Relaxed structures from a DFT study of these cases:
- an O vacancy with added 2 F near the interface of SiO2 on GaN(1-100)
- an O vacancy near the interface of SiO2 on GaN(1-100)

They can include metastable forms and reference structures, such as a clean host or a free molecule. Learned potentials proposed many of the starting structures, and made any amorphous part.

A periodic cell (F2Ga80H4N80O69Si35), relaxed in HSE06:
270
Lattice="12.7344 0 0 0 10.3688 0 -0.7418 0.9081 25.2844" pbc="T T T"
N 10.895 4.737 0.393
Ga 10.907 2.764 0.57
Ga 10.933 7.97 0.627
Ga 1.387 8.079 0.638
N 10.856 9.925 0.63
N 1.473 10.069 0.597
Ga 1.406 2.83 0.668
N 7.712 4.643 0.696
N 1.4 4.781 0.658
N 4.582 4.874 0.672
Ga 7.734 8.052 0.664
Ga 4.598 2.915 0.798
Ga 4.55 8.101 0.814
N 4.626 10.051 0.811
Ga 7.734 2.727 0.914
N 7.702 10.022 0.877
Ga 12.481 5.455 1.448
Ga 12.521 0.273 1.477
N 12.512 2.22 1.548
Ga 9.341 5.395 1.52
Ga 2.962 5.512 1.598
N 9.338 7.342 1.584
N 12.534 7.404 1.578
Ga 9.349 0.245 1.694
Ga 2.992 0.317 1.679
N 9.406 2.188 1.694
N 2.983 2.265 1.663
Ga 6.18 5.46 1.662
N 6.166 7.403 1.666
N 2.919 7.452 1.671
Ga 6.155 0.299 1.814
N 6.121 2.235 1.812
N 12.498 4.807 3.321
N 12.523 9.995 3.346
Ga 12.506 2.847 3.387
N 2.962 4.831 3.425
N 9.345 4.797 3.384
Ga 9.345 7.996 3.417
Ga 12.518 8.031 3.402
Ga 9.369 2.847 3.487
Ga 2.962 2.878 3.483
N 6.153 4.822 3.486
Ga 6.159 8.025 3.498
Ga 2.935 8.05 3.49
N 2.963 10.007 3.478
N 9.348 9.953 3.488
Ga 6.15 2.875 3.586
N 6.147 9.974 3.582
Ga 10.956 0.245 4.344
Ga 1.345 0.27 4.341
N 1.35 2.224 4.347
Ga 1.339 5.448 4.314
Ga 10.937 5.438 4.31
N 10.94 7.386 4.339
Ga 7.771 0.249 4.417
Ga 4.538 0.268 4.428
N 4.535 2.221 4.425
N 7.777 2.206 4.413
N 10.955 2.2 4.374
Ga 7.773 5.442 4.362
Ga 4.542 5.462 4.378
N 1.343 7.398 4.373
N 4.539 7.406 4.383
N 7.768 7.384 4.371
Ga 1.35 2.845 6.184
Ga 7.764 2.843 6.235
Ga 10.928 2.841 6.198
Ga 4.543 2.853 6.24
N 1.345 4.799 6.159
N 4.549 4.804 6.208
N 7.762 4.793 6.193
N 10.919 4.793 6.154
Ga 1.349 8.027 6.203
Ga 4.541 8.027 6.22
Ga 7.763 8.024 6.199
Ga 10.931 8.022 6.172
N 1.351 9.984 6.174
N 4.537 9.978 6.237
N 7.758 9.974 6.232
N 10.937 9.975 6.178
N 2.938 2.2 7.105
N 6.157 2.203 7.117
N 9.349 2.2 7.149
N 12.504 2.197 7.112
Ga 2.936 5.439 7.091
Ga 6.164 5.435 7.099
Ga 9.349 5.429 7.117
Ga 12.492 5.432 7.098
N 2.937 7.387 7.118
N 6.16 7.382 7.076
N 9.357 7.38 7.108
N 12.498 7.381 7.116
Ga 2.933 10.612 7.118
Ga 6.148 10.617 7.109
Ga 9.357 10.613 7.118
Ga 12.511 10.614 7.113
Ga -0.249 2.829 8.936
Ga 2.942 2.836 8.925
Ga 6.159 2.837 8.943
N 2.933 4.791 8.926
N 6.175 4.784 8.932
N 12.469 4.78 8.935
Ga 6.161 8.02 8.901
Ga 9.36 8.017 8.938
N -0.234 9.969 8.94
N 2.933 9.957 8.938
N 6.147 9.971 8.923
N 9.344 9.973 8.944
Ga 9.331 2.834 8.987
N 9.339 4.781 8.956
Ga -0.239 8.017 8.953
Ga 2.931 8.003 8.973
N 1.348 2.16 9.806
N 4.553 2.174 9.807
Ga 4.565 5.441 9.785
Ga 1.321 5.451 9.821
N 4.583 7.381 9.786
N 7.759 7.356 9.793
Ga 4.537 10.584 9.826
Ga 7.73 10.623 9.823
N 7.726 2.21 9.915
N 10.918 2.196 9.913
Ga 7.759 5.406 9.889
Ga 10.902 5.41 9.918
N 1.312 7.39 9.889
N 10.927 7.363 9.908
Ga 1.357 10.567 9.881
Ga 10.93 10.603 9.875
Ga 1.322 2.822 11.58
Ga 4.564 2.807 11.605
N 4.577 4.738 11.596
N 1.297 4.759 11.637
Ga 4.54 8.009 11.649
Ga 7.764 8.027 11.576
N 4.527 9.969 11.64
N 7.716 9.976 11.617
Ga 10.916 2.839 11.748
Ga 10.94 7.989 11.74
N 1.359 9.945 11.717
N 10.929 9.941 11.687
Ga 7.702 2.834 11.773
N 7.77 4.772 11.753
N 10.872 4.786 11.782
Ga 1.376 7.992 11.814
Ga 2.954 5.472 12.29
N 2.995 7.272 12.363
N 2.931 2.241 12.472
N 6.219 7.342 12.49
N -0.193 2.125 12.61
N 9.316 2.135 12.61
Ga 6.123 5.393 12.581
N 9.295 7.402 12.602
Ga 6.119 10.543 12.584
Ga 9.308 10.566 12.555
N 6.08 2.14 12.712
Ga -0.238 5.381 12.689
Ga -0.228 10.51 12.672
Ga 2.962 10.543 12.658
Ga 9.306 5.426 12.808
N -0.261 7.321 12.86
H 9.339 2.409 13.592
Si 2.877 2.787 14.089
F 2.838 4.447 14.051
O 5.999 4.441 14.133
Si 6.317 7.984 14.123
O 6.072 9.555 14.104
O 9.152 9.752 14.149
Si -0.001 2.781 14.217
O -0.185 4.363 14.205
Si 9.188 8.157 14.206
H 3.031 10.412 14.185
Si 5.777 2.877 14.304
O -0.275 9.598 14.256
Si 12.144 8.048 14.498
O 9.324 4.987 14.604
O 5.098 7.111 14.734
F 2.519 8.137 14.714
O 1.498 2.39 14.773
O 4.254 2.505 14.807
O 7.762 7.599 14.791
O 10.58 7.711 14.882
O 11.668 1.954 15.089
O 6.612 2.188 15.468
Si 3.79 7.631 15.484
O 0.126 7.387 15.796
Si 9.279 4.701 16.191
O 4.314 8.947 16.245
O 3.273 6.387 16.35
Si 11.358 2.328 16.628
O 10.344 3.551 16.594
O 7.844 4.107 16.658
Si 7.243 2.637 16.882
O 8.299 1.453 17.074
O 9.571 5.898 17.241
O 0.006 2.787 17.317
O 10.795 1.045 17.439
Si 0.134 7.585 17.413
O 0.528 9.133 17.668
Si 4.061 9.247 17.787
Si 2.88 6.472 17.914
O 2.882 10.347 17.907
O 1.275 6.605 18.038
Si 9.363 1.09 18.198
O 6.304 2.671 18.185
O 11.485 7.301 18.182
O 3.622 7.819 18.439
O 5.404 9.728 18.502
O 3.481 5.173 18.629
Si 10.098 6.582 18.604
Si 1.467 10.012 18.631
Si 0.405 2.53 18.86
O 8.95 10.096 18.887
O 0.727 0.977 19.091
O 8.937 7.585 19.114
O 1.674 3.417 19.184
O 9.414 2.282 19.294
O 4.174 2.747 19.54
Si 3.104 3.937 19.601
Si 5.76 2.502 19.69
O 11.937 3 19.809
O 10.39 5.649 19.918
Si 8.603 8.927 19.93
O 1.849 9.138 19.908
Si 5.711 9.86 20.09
O 6.031 1.051 20.339
Si 10.56 2.449 20.429
O 7.047 8.997 20.401
O 6.436 3.525 20.737
O 4.379 9.407 20.91
O 10.868 0.969 20.97
O 3.113 7.108 20.992
Si 2.908 8.702 21.028
O 3.08 4.488 21.109
O 8.121 5.465 21.166
O 9.552 9.074 21.231
Si 9.714 5.147 21.311
O 5.377 5.841 21.279
O 10.001 3.555 21.456
Si 6.663 4.883 21.56
Si 3.789 5.82 21.65
O -0.622 9.03 21.782
Si 10.777 9.959 21.807
O 2.086 9.068 22.345
O 10.325 5.803 22.692
Si 0.579 9.285 22.864
O 0.336 10.882 23.136
O 6.698 4.737 23.175
O 3.439 5.795 23.23
O 10.56 10.464 23.316
O 2.642 0.952 23.833
O 8.226 11.073 23.806
O 5.436 11.116 23.87
O 8.261 6.656 23.953
Si 9.867 6.505 24.089
O 5.619 6.862 24.145
O 0.466 8.428 24.215
Si 9.755 1.071 24.275
Si 1.109 1.324 24.263
O 10.097 2.633 24.344
Si 6.894 5.906 24.263
O 10.428 7.962 24.348
O 0.783 2.882 24.353
Si 4.038 6.662 24.429
H 7.019 8.784 24.432
Si 6.873 1.204 24.521
Si 4.043 1.347 24.491
O 4.098 2.939 24.541
O 3.473 8.136 24.547
O 6.971 2.775 24.634
H 0.695 6.035 24.981

A periodic cell (F2Ga80H4N80O69Si35, charge +2), relaxed in HSE06:
270
Lattice="12.7344 0 0 0 10.3688 0 -0.7418 0.9081 25.2844" pbc="T T T"
N 10.899 4.722 0.4
Ga 10.914 2.748 0.567
Ga 10.951 7.96 0.631
Ga 1.395 8.067 0.631
N 10.862 9.91 0.64
N 1.477 10.055 0.603
Ga 1.413 2.818 0.664
N 7.72 4.633 0.702
N 1.408 4.77 0.66
N 4.594 4.865 0.676
Ga 7.741 8.047 0.725
Ga 4.603 2.904 0.792
Ga 4.549 8.095 0.819
N 4.631 10.039 0.822
Ga 7.74 2.716 0.911
N 7.706 10.003 0.889
Ga 12.489 5.441 1.444
Ga 12.53 0.262 1.475
Ga 9.352 5.373 1.519
N 12.518 2.209 1.553
Ga 2.97 5.5 1.594
N 9.351 7.326 1.602
N 12.545 7.39 1.589
Ga 9.361 0.236 1.698
Ga 2.995 0.308 1.678
N 9.411 2.175 1.7
N 2.99 2.255 1.667
Ga 6.188 5.442 1.664
N 2.925 7.44 1.68
N 6.172 7.39 1.68
Ga 6.155 0.293 1.818
N 6.128 2.225 1.816
N 12.505 4.798 3.328
Ga 12.512 2.837 3.385
N 2.97 4.823 3.431
N 9.352 4.788 3.395
Ga 9.352 7.992 3.438
Ga 12.528 8.025 3.403
N 12.529 9.987 3.357
Ga 9.374 2.836 3.49
Ga 2.969 2.869 3.48
N 6.161 4.814 3.496
Ga 2.941 8.044 3.491
Ga 6.162 8.021 3.511
N 9.353 9.942 3.501
N 2.97 9.999 3.487
Ga 6.157 2.866 3.587
N 6.155 9.965 3.593
Ga 10.965 0.24 4.347
Ga 1.352 0.265 4.34
Ga 1.347 5.438 4.31
Ga 10.946 5.426 4.31
Ga 7.777 0.245 4.423
Ga 4.543 0.264 4.429
N 1.357 2.217 4.354
N 4.542 2.215 4.433
N 7.783 2.199 4.426
N 10.962 2.192 4.383
Ga 7.78 5.43 4.365
Ga 4.549 5.452 4.377
N 1.351 7.389 4.386
N 4.546 7.397 4.396
N 7.771 7.376 4.39
N 10.952 7.377 4.358
Ga 1.356 2.841 6.182
Ga 4.552 2.848 6.241
Ga 7.771 2.838 6.24
Ga 10.932 2.835 6.2
N 1.353 4.796 6.167
N 4.558 4.801 6.218
N 7.768 4.79 6.205
N 10.924 4.79 6.165
Ga 1.359 8.029 6.201
Ga 4.55 8.028 6.222
Ga 7.77 8.022 6.215
Ga 10.933 8.021 6.185
N 1.36 9.981 6.186
N 4.547 9.975 6.249
N 7.763 9.968 6.249
N 10.941 9.969 6.193
N 2.946 2.2 7.114
N 6.163 2.201 7.133
N 12.511 2.195 7.121
Ga 2.944 5.432 7.085
Ga 6.172 5.426 7.102
Ga 9.354 5.424 7.123
Ga 12.499 5.423 7.094
N 2.948 7.384 7.131
N 6.157 7.378 7.107
N 9.363 7.377 7.13
N 12.518 7.376 7.141
Ga 2.943 10.617 7.114
Ga 6.155 10.617 7.118
Ga 9.361 10.614 7.129
Ga 12.518 10.615 7.11
N 9.355 2.197 7.164
Ga -0.25 2.829 8.936
Ga 2.951 2.835 8.925
N -0.263 4.783 8.941
N 2.943 4.793 8.934
N 6.185 4.786 8.946
Ga 6.186 8.029 8.919
N -0.228 9.967 8.95
N 6.152 9.97 8.946
Ga 6.172 2.836 8.952
Ga 9.335 2.835 8.995
N 9.343 4.784 8.97
Ga -0.25 8.029 8.959
Ga 2.947 8.024 8.957
Ga 9.361 8.021 8.953
N 2.946 9.966 8.951
N 9.347 9.974 8.965
N 1.354 2.172 9.813
N 4.559 2.184 9.826
Ga 1.324 5.425 9.807
Ga 4.577 5.42 9.782
N 4.569 7.377 9.823
N 7.762 7.361 9.832
Ga 4.548 10.602 9.835
Ga 7.738 10.627 9.849
N 7.732 2.212 9.937
N 10.925 2.2 9.926
Ga 7.768 5.406 9.905
Ga 10.904 5.411 9.925
N 1.356 7.378 9.91
N 10.94 7.367 9.922
Ga 1.362 10.588 9.868
Ga 10.933 10.611 9.885
Ga 1.316 2.811 11.59
Ga 4.579 2.8 11.624
N 4.587 4.749 11.608
N 1.291 4.761 11.634
Ga 7.778 8.033 11.617
Ga 4.64 8.072 11.65
Ga 10.93 8.002 11.749
N 1.353 9.97 11.711
N 4.541 9.99 11.668
N 7.717 9.979 11.651
N 10.937 9.95 11.7
Ga 7.711 2.841 11.791
Ga 10.916 2.848 11.757
N 7.774 4.782 11.772
N 10.876 4.795 11.787
Ga 1.269 8.054 11.79
N 2.973 7.277 12.181
Ga 2.948 5.378 12.278
N 2.933 2.247 12.495
N -0.19 2.144 12.626
N 9.323 2.146 12.627
Ga 6.143 5.39 12.611
N 6.212 7.348 12.558
N 9.312 7.409 12.627
Ga 6.141 10.559 12.638
Ga 9.318 10.582 12.575
N 6.083 2.15 12.735
Ga -0.249 5.381 12.698
Ga -0.237 10.543 12.689
Ga 2.956 10.562 12.667
Ga 9.316 5.427 12.832
N -0.238 7.329 12.856
H 9.349 2.421 13.61
F 2.852 4.483 14.038
Si 2.877 2.799 14.114
O 6.065 9.552 14.149
Si -0.006 2.798 14.242
O -0.171 4.382 14.214
O 5.968 4.45 14.151
Si 6.373 7.993 14.207
Si 9.244 8.176 14.232
O 9.203 9.768 14.168
H 2.973 10.305 14.184
Si 5.777 2.882 14.334
F 2.784 7.74 14.339
O -0.197 9.602 14.25
Si 12.197 8.063 14.515
O 9.344 4.983 14.607
O 1.499 2.418 14.792
O 4.248 2.513 14.828
O 7.83 7.622 14.826
O 5.262 7.078 14.934
O 10.641 7.722 14.887
O 11.67 1.951 15.092
O 6.609 2.178 15.479
Si 3.846 7.516 15.513
O 0.212 7.398 15.783
Si 9.289 4.686 16.2
O 4.042 8.955 16.173
O 3.233 6.317 16.355
Si 11.356 2.304 16.644
O 10.355 3.537 16.594
O 7.847 4.096 16.633
Si 7.243 2.635 16.899
O 8.282 1.439 17.087
O 9.572 5.885 17.239
O 0.009 2.74 17.332
O 10.778 1.016 17.427
Si 0.142 7.575 17.418
O 0.517 9.128 17.657
Si 3.99 9.239 17.759
Si 2.862 6.432 17.937
O 1.262 6.581 18.05
O 2.849 10.36 17.963
O 11.481 7.281 18.148
Si 9.353 1.069 18.205
O 6.296 2.708 18.187
O 3.618 7.789 18.403
O 5.383 9.685 18.405
O 3.469 5.142 18.649
Si 10.102 6.563 18.606
Si 1.429 9.992 18.663
Si 0.393 2.501 18.887
O 8.949 10.071 18.884
O 0.681 0.943 19.144
O 8.945 7.565 19.112
O 1.673 3.373 19.198
O 9.411 2.265 19.293
O 4.175 2.725 19.562
Si 3.096 3.903 19.626
Si 5.763 2.485 19.693
O 11.922 2.993 19.816
O 10.397 5.633 19.92
Si 8.592 8.903 19.923
O 1.806 9.058 19.895
Si 5.695 9.823 20.004
O 6.04 1.006 20.262
O 7.02 8.954 20.341
Si 10.549 2.433 20.438
O 6.443 3.473 20.773
O 4.353 9.394 20.825
O 10.854 0.953 20.981
O 3.123 7.083 20.993
Si 2.897 8.674 21.009
O 3.067 4.465 21.129
O 8.119 5.444 21.167
O 9.526 9.06 21.237
Si 9.713 5.13 21.309
O 5.378 5.801 21.276
O 9.991 3.539 21.465
Si 6.667 4.852 21.566
Si 3.793 5.794 21.652
O -0.631 9.012 21.784
Si 10.764 9.937 21.807
O 2.09 9.062 22.33
O 10.318 5.79 22.696
Si 0.58 9.27 22.855
O 0.335 10.865 23.139
O 6.704 4.736 23.189
O 3.465 5.783 23.238
O 10.559 10.435 23.324
O 2.645 0.931 23.843
O 8.227 11.035 23.823
O 5.441 11.085 23.884
O 8.268 6.672 23.974
Si 9.875 6.494 24.089
O 5.638 6.883 24.167
O 0.479 8.412 24.213
Si 9.759 1.048 24.276
Si 1.111 1.309 24.26
Si 6.903 5.907 24.266
O 10.094 2.611 24.351
O 0.787 2.866 24.357
Si 4.053 6.66 24.43
O 10.448 7.944 24.364
Si 6.876 1.186 24.522
Si 4.048 1.328 24.492
O 4.114 2.919 24.545
H 7.074 8.754 24.471
O 6.982 2.755 24.637
O 3.477 8.13 24.555
H 0.703 6.024 24.983
